DFT results

HSE12s+SOC run on MgPtPdGa [Pmmm] finished: near-Fermi-level density of states (DOS, window half-width ≈ 0.2 eV) = 0.339 states/eV per atom, average vF = 7.617 10⁵ m/s
GGA-PBEsol run on LaIrGa5 [P4/mmm], keeping the LaCoGa5 lattice finished: near-Fermi-level density of states (DOS, window half-width ≈ 0.2 eV) = 0.294 states/eV per atom
r²SCAN+SOC run on ordered InSb0.75As0.25 [P3m1] finished: near-Fermi-level density of states (DOS, window half-width ≈ 0.2 eV) = 0.025 states/eV per atom
WC run on L12 ZrPt3 finished: near-Fermi-level density of states (DOS, window half-width ≈ 0.2 eV) = 0.163 states/eV per atom, average vF = 3.793 10⁵ m/s
vdW-DF-cx run on LiCaZnF6 [P312] (remark: doubtful: a missing or small moment may come from starting with too little spin, or none) finished: near-Fermi-level density of states (DOS, window half-width ≈ 0.2 eV) = 1.075 states/eV per atom
optB86b-vdW run on ZnGePAs [R3m], at 1 GPa finished: near-Fermi-level density of states (DOS, window half-width ≈ 0.2 eV) = 0.077 states/eV per atom
HISS run on AgIn2Au [I4mm] finished: near-Fermi-level density of states (DOS, window half-width ≈ 0.2 eV) = 0.271 states/eV per atom, average vF = 11.60 10⁵ m/s
HSE06 run on Y2ZnIn [P4/mmm], under uniaxial strain of -1.2% in the [001] direction finished: near-Fermi-level density of states (DOS, window half-width ≈ 0.2 eV) = 0.506 states/eV per atom, average vF = 4.751 10⁵ m/s, total energy per atom referenced to zero strain = 0.855 meV atom⁻¹, uniaxial normal stress (compression negative) = -0.926 GPa